Computed values

Within r2SCAN+SOC, holes in H₃ILiN (Cmc2₁, orthorhombic) is found to have a thermopower at 600 K for a doping level of 1e+18 cm⁻³ of 723 μV K⁻¹, a thermopower at 600 K for a doping level of 1e+19 cm⁻³ of 525 μV K⁻¹, a thermopower at 600 K for a doping level of 1e+20 cm⁻³ of 329 μV K⁻¹ and a thermopower at 600 K for a doping level of 1e+21 cm⁻³ of 151 μV K⁻¹. Within r2SCAN+SOC, holes in AgAuTe (C2/m) (remark: The undoped crystal's own electrons and holes change the coefficient by 10 μV/K or more up to 10²¹ per cm³ at 300 K, up to 10²¹ at 600 K and up to 10²¹ at 900 K, and the second set's often at heavier doping and lower temperature too. Those values hang on the overlap, and on giving electrons and holes the same relaxation time. r2SCAN can close a real gap. HSE06 gives these bands no gap) is found to have a thermopower at 600 K for a doping level of 1e+18 cm⁻³ of 15 μV K⁻¹, a thermopower at 600 K for a doping level of 1e+19 cm⁻³ of 15 μV K⁻¹, a thermopower at 600 K for a doping level of 1e+20 cm⁻³ of 17 μV K⁻¹ and a thermopower at 600 K for a doping level of 1e+21 cm⁻³ of 27 μV K⁻¹. Within HSE06+SOC, n-type carriers in LaO₉Sb₃ (Cmcm, orthorhombic) is found to have a thermopower at 600 K for a doping level of 1e+18 cm⁻³ of -454 μV K⁻¹, a thermopower at 600 K for a doping level of 1e+19 cm⁻³ of -260 μV K⁻¹ and a thermopower at 600 K for a doping level of 1e+20 cm⁻³ of -99 μV K⁻¹. Within r2SCAN+SOC, n-type carriers in wolframite-type magnesium molybdate is found to have a thermopower at 600 K for a doping level of 1e+18 cm⁻³ of -706 μV K⁻¹, a thermopower at 600 K for a doping level of 1e+19 cm⁻³ of -508 μV K⁻¹, a thermopower at 600 K for a doping level of 1e+20 cm⁻³ of -313 μV K⁻¹ and a thermopower at 600 K for a doping level of 1e+21 cm⁻³ of -145 μV K⁻¹. Within HSE06+SOC, holes in O₁₁Pb₉Ti (P4, tetragonal) is found to have a thermopower at 600 K for a doping level of 1e+18 cm⁻³ of 683 μV K⁻¹, a thermopower at 600 K for a doping level of 1e+19 cm⁻³ of 485 μV K⁻¹, a thermopower at 600 K for a doping level of 1e+20 cm⁻³ of 288 μV K⁻¹ and a thermopower at 600 K for a doping level of 1e+21 cm⁻³ of 98 μV K⁻¹. Within r2SCAN+SOC, holes in CuSrTe₃Y (Cmcm, orthorhombic) (remark: The undoped crystal's own electrons and holes change the coefficient by 10 μV/K or more up to 10¹⁹ per cm³ at 900 K, and the second set's often at heavier doping and lower temperature too. Those values hang on the gap, and on giving electrons and holes the same relaxation time. r2SCAN usually makes a gap too narrow. HSE06 gives these bands a gap of 0.97 eV) is found to have a thermopower at 600 K for a doping level of 1e+18 cm⁻³ of 514 μV K⁻¹, a thermopower at 600 K for a doping level of 1e+19 cm⁻³ of 326 μV K⁻¹, a thermopower at 600 K for a doping level of 1e+20 cm⁻³ of 164 μV K⁻¹ and a thermopower at 600 K for a doping level of 1e+21 cm⁻³ of 48 μV K⁻¹. Holes in skutterudite rhodium triantimonide was studied in r2SCAN+SOC (remark: The undoped crystal's own electrons and holes change the coefficient by 10 μV/K or more up to 10¹⁸ per cm³ at 300 K, up to 10¹⁹ at 600 K and up to 10¹⁹ at 900 K, and the second set's often at heavier doping and lower temperature too. Those values hang on the gap, and on giving electrons and holes the same relaxation time. HSE06 gives these bands a gap of 0.09 eV), where its thermopower at 600 K for a doping level of 1e+18 cm⁻³ equals 42 μV K⁻¹, its thermopower at 600 K for a doping level of 1e+19 cm⁻³ equals 84 μV K⁻¹ and its thermopower at 600 K for a doping level of 1e+20 cm⁻³ equals 55 μV K⁻¹. N-type carriers in SSe₄Sr₅ (I4/mmm, tetragonal) was studied in r2SCAN+SOC, where its thermopower at 600 K for a doping level of 1e+18 cm⁻³ equals -580 μV K⁻¹, its thermopower at 600 K for a doping level of 1e+19 cm⁻³ equals -383 μV K⁻¹, its thermopower at 600 K for a doping level of 1e+20 cm⁻³ equals -194 μV K⁻¹ and its thermopower at 600 K for a doping level of 1e+21 cm⁻³ equals -60 μV K⁻¹. Holes in C₃H₁₁AlOSi (C2/c, monoclinic) was studied in r2SCAN+SOC (remark: The holes are so heavy that they may hop rather than move in bands, which the calculation assumes), where its thermopower at 600 K for a doping level of 1e+18 cm⁻³ equals 762 μV K⁻¹, its thermopower at 600 K for a doping level of 1e+19 cm⁻³ equals 563 μV K⁻¹, its thermopower at 600 K for a doping level of 1e+20 cm⁻³ equals 364 μV K⁻¹ and its thermopower at 600 K for a doping level of 1e+21 cm⁻³ equals 162 μV K⁻¹. Within r2SCAN+SOC, n-type carriers in CdHg₂STe₂ (Cmc2₁, orthorhombic) (remark: The undoped crystal's own electrons and holes change the coefficient by 10 μV/K or more up to 10¹⁸ per cm³ at 600 K and up to 10¹⁹ at 900 K, and the second set's often at heavier doping and lower temperature too. Those values hang on the gap, and on giving electrons and holes the same relaxation time. r2SCAN usually makes a gap too narrow. HSE06 gives these bands a gap of 0.47 eV) is found to have a thermopower at 600 K for a doping level of 1e+18 cm⁻³ of -118 μV K⁻¹ and a thermopower at 600 K for a doping level of 1e+19 cm⁻³ of -78 μV K⁻¹. Within HSE06+SOC, holes in norsethite barium magnesium carbonate (R3̄c, rhombohedral) is found to have a thermopower at 600 K for a doping level of 1e+18 cm⁻³ of 716 μV K⁻¹, a thermopower at 600 K for a doping level of 1e+19 cm⁻³ of 518 μV K⁻¹, a thermopower at 600 K for a doping level of 1e+20 cm⁻³ of 322 μV K⁻¹ and a thermopower at 600 K for a doping level of 1e+21 cm⁻³ of 143 μV K⁻¹. Within HSE06+SOC, n-type carriers in AlBaF₆Li (P2₁/c, monoclinic) is found to have a thermopower at 600 K for a doping level of 1e+18 cm⁻³ of -509 μV K⁻¹, a thermopower at 600 K for a doping level of 1e+19 cm⁻³ of -313 μV K⁻¹ and a thermopower at 600 K for a doping level of 1e+20 cm⁻³ of -136 μV K⁻¹. Within r2SCAN+SOC, holes in Sb3O4F (P21/c) is found to have a thermopower at 600 K for a doping level of 1e+18 cm⁻³ of 657 μV K⁻¹, a thermopower at 600 K for a doping level of 1e+19 cm⁻³ of 459 μV K⁻¹, a thermopower at 600 K for a doping level of 1e+20 cm⁻³ of 265 μV K⁻¹ and a thermopower at 600 K for a doping level of 1e+21 cm⁻³ of 108 μV K⁻¹. Within r2SCAN+SOC, n-type carriers in In₆O₁₂W (R3̄, rhombohedral) is found to have a thermopower at 600 K for a doping level of 1e+18 cm⁻³ of -418 μV K⁻¹, a thermopower at 600 K for a doping level of 1e+19 cm⁻³ of -226 μV K⁻¹ and a thermopower at 600 K for a doping level of 1e+20 cm⁻³ of -74 μV K⁻¹. Electrons in Ag2BeSnS4 (I-4) was studied in HSE06+SOC, where its thermopower at 600 K for a doping level of 1e+18 cm⁻³ equals -398 μV K⁻¹, its thermopower at 600 K for a doping level of 1e+19 cm⁻³ equals -209 μV K⁻¹ and its thermopower at 600 K for a doping level of 1e+20 cm⁻³ equals -72 μV K⁻¹. Within r2SCAN+SOC, n-type carriers in AlGaN₂ (P3m1, trigonal) is found to have a thermopower at 600 K for a doping level of 1e+18 cm⁻³ of -405 μV K⁻¹, a thermopower at 600 K for a doping level of 1e+19 cm⁻³ of -214 μV K⁻¹ and a thermopower at 600 K for a doping level of 1e+20 cm⁻³ of -71 μV K⁻¹. Holes in NaSe₂Sm (R3̄m, rhombohedral) was studied in HSE06, where its thermopower at 600 K for a doping level of 1e+18 cm⁻³ equals 698 μV K⁻¹, its thermopower at 600 K for a doping level of 1e+19 cm⁻³ equals 500 μV K⁻¹, its thermopower at 600 K for a doping level of 1e+20 cm⁻³ equals 304 μV K⁻¹ and its thermopower at 600 K for a doping level of 1e+21 cm⁻³ equals 124 μV K⁻¹. Holes in laurionite-type lead hydroxyiodide was studied in HSE06+SOC, where its thermopower at 600 K for a doping level of 1e+18 cm⁻³ equals 725 μV K⁻¹, its thermopower at 600 K for a doping level of 1e+19 cm⁻³ equals 527 μV K⁻¹, its thermopower at 600 K for a doping level of 1e+20 cm⁻³ equals 332 μV K⁻¹ and its thermopower at 600 K for a doping level of 1e+21 cm⁻³ equals 160 μV K⁻¹. Within r2SCAN+SOC, n-type carriers in BaO₄Sr (C2/m, monoclinic) is found to have a thermopower at 600 K for a doping level of 1e+18 cm⁻³ of -724 μV K⁻¹, a thermopower at 600 K for a doping level of 1e+19 cm⁻³ of -526 μV K⁻¹, a thermopower at 600 K for a doping level of 1e+20 cm⁻³ of -329 μV K⁻¹ and a thermopower at 600 K for a doping level of 1e+21 cm⁻³ of -143 μV K⁻¹. Within HSE06+SOC, holes in BaO₈P₂Pd (C2/m, monoclinic) is found to have a thermopower at 600 K for a doping level of 1e+18 cm⁻³ of 754 μV K⁻¹, a thermopower at 600 K for a doping level of 1e+19 cm⁻³ of 555 μV K⁻¹, a thermopower at 600 K for a doping level of 1e+20 cm⁻³ of 356 μV K⁻¹ and a thermopower at 600 K for a doping level of 1e+21 cm⁻³ of 155 μV K⁻¹. Within HSE06+SOC, electrons in Sr(HSeO3)2 (P-1) is found to have a thermopower at 600 K for a doping level of 1e+18 cm⁻³ of -792 μV K⁻¹, a thermopower at 600 K for a doping level of 1e+19 cm⁻³ of -594 μV K⁻¹, a thermopower at 600 K for a doping level of 1e+20 cm⁻³ of -396 μV K⁻¹ and a thermopower at 600 K for a doping level of 1e+21 cm⁻³ of -199 μV K⁻¹. Holes in MgAl2Si6O16 (P1) was studied in r2SCAN+SOC (remark: The holes are so heavy that they may hop rather than move in bands, which the calculation assumes), where its thermopower at 600 K for a doping level of 1e+18 cm⁻³ equals 778 μV K⁻¹, its thermopower at 600 K for a doping level of 1e+19 cm⁻³ equals 579 μV K⁻¹, its thermopower at 600 K for a doping level of 1e+20 cm⁻³ equals 381 μV K⁻¹ and its thermopower at 600 K for a doping level of 1e+21 cm⁻³ equals 184 μV K⁻¹. Within r2SCAN+SOC, n-type carriers in Al₂F₂K₂O₃ (C2/m, monoclinic) is found to have a thermopower at 600 K for a doping level of 1e+18 cm⁻³ of -494 μV K⁻¹, a thermopower at 600 K for a doping level of 1e+19 cm⁻³ of -299 μV K⁻¹ and a thermopower at 600 K for a doping level of 1e+20 cm⁻³ of -124 μV K⁻¹. Holes in S₃SnZr (Pnma, orthorhombic) was studied in r2SCAN+SOC (remark: The undoped crystal's own electrons and holes change the coefficient by 10 μV/K or more up to 10¹⁸ per cm³ at 900 K, and the second set's often at heavier doping and lower temperature too. Those values hang on the gap, and on giving electrons and holes the same relaxation time. r2SCAN usually makes a gap too narrow. HSE06 gives these bands a gap of 1.52 eV), where its thermopower at 600 K for a doping level of 1e+18 cm⁻³ equals 599 μV K⁻¹, its thermopower at 600 K for a doping level of 1e+19 cm⁻³ equals 402 μV K⁻¹, its thermopower at 600 K for a doping level of 1e+20 cm⁻³ equals 210 μV K⁻¹ and its thermopower at 600 K for a doping level of 1e+21 cm⁻³ equals 59 μV K⁻¹.